Computed values

At the DFT (PBE) level, Co8Ni5B4 (Cmmm) shows a largest atomic spin magnetic moment of 1.110 μB.